Calculated properties

At the PBEsol on HSE06 geometries level, the vacancy-Si pair (V(N)–Si(N)) in β-Si₃N₄ (space group #176) (charge -1, spin 1/2, on the N site with 3 Si at a mean 1.74 Å and the N site with 3 Si at a mean 1.74 Å, about C1 symmetry, nucleus: N with 3 Si at 1.72 to 1.77 Å, 1.77 Å from the atom with the most spin) (remark: this charge is never the stable one) shows an isotropic ¹⁴N hyperfine coupling a of 15.3 MHz, an axial ¹⁴N hyperfine coupling b (A∥ = a + 2b) of 3.13 MHz, a quadrupole coupling eQVzz/h of ¹⁴N of -2.00 MHz and a net spin on the atom (in its Voronoi cell) of 0.067 electrons.